First-principles data

Calculations on a substitutional Mn dopant (MnRu) in hcp ruthenium metal (1 out of 36) with SevenNet-0 (machine-learned potential) yield a substitution energy of 0.02 eV.
Calculations on substitutional Sb on the Te site (SbTe) (site 1 of 4) in PtSTe in No. 6 (1 out of 8) with r2SCAN+D3(BJ) yield a lattice constant a of 6.593 Å, a lattice constant b of 3.798 Å, a lattice constant c of 10.26 Å, a mean distance from the doped site to its 3 nearest neighbours of 2.649 Å and a change in volume per atom of -2.060 %.
With HISS, we obtain for the (100) surface of K2CuNbSe4 in Fddd (7.1 Å film) (remark: doubtful: a missing or small moment may come from starting with too little spin, or none) a calculated band gap of 0.32 eV.
Calculations on Sc2Fe3Cu(10-10) surface in No. 194 (film 8.3 angstroms in thickness) with DFT-r2SCAN yield a mean distance to the nearest neighbour of 2.542 Å, a distance between the film's outermost nuclei of 7.122 Å and a shortest distance between two atoms of 2.344 Å.
Calculations on substitutional Ga on the Zn site (GaZn) in CaZnIn in No. 157 (1 out of 9) with DFT-PBEsol yield a density of states within about 0.4 eV of the Fermi level of 0.537 states/eV per atom.
With DFT-PBEsol, we obtain for substitutional Rh on the Co site (RhCo) in Mn3Co in No. 123 (1 out of 8) (remark: doubtful) a substitution energy of 0.31 eV.
With DFT-HSE06, we obtain for Li3Al2GaS6 in No. 8 an energy of formation of -1.19 eV per atom.
Calculations on C substituting for O (site 1 of 2) in Ta2VO6 in P42/mnm (1 in 24) with DFT-PBEsol (remark: not the ground state) yield a net spin moment of the cell of 10 μB and a largest spin moment on one atom of 1.901 μB.